Computed values

the gas-phase addition WOF4 + Si2H6 → W(SiH3O)(SiH3)F4
functional: ωB97X-D3(BJ)
Hirshfeld charge on the W in the first reactant: 1.01 e
Si-Si distance (reacting bond in the second reactant): 2.33 Å
Si-Si Mayer bond order (reacting bond in the second reactant): 0.95
Hirshfeld charge on the Si at the reaction site in the second reactant: 0.2 e